{"compound": "amorphous InGaZnO4 with a low mass density of 5.24 g cm⁻³", "system": "O atom (bonded to 2 In and 1 Zn; 3.30 Å from the defect) at an O vacancy holding one H (charge -1; as H on metal; the missing O was bonded to 2 Ga and 1 Zn; nearest metals Zn at 1.5 Å, Ga at 1.7 Å, Ga at 2.1 Å, In at 3.3 Å and In at 3.8 Å)", "method": "DFT-r2SCAN", "remark": "such values missed their lab check; a learned potential made the glass; metals trap two of the electrons, and in HSE06 such forms are almost never as stable as charge +1", "¹⁷O QCC (C_Q) [MHz]": 3.61, "EFG tensor asymmetry": 0.57}